{"formula": "Zn diffusion along the (10-12)[1-210] symmetric tilt grain boundary in hcp Ru", "xc": "RPBE", "remark": "the same calculation in r2SCAN missed its lab check; may depend on the cell's width", "Zn interstitial/interstitialcy migration energy, [1-210] direction [eV]": 0.65, "Zn interstitial/interstitialcy migration energy, [10-1-1] direction [eV]": 1.30}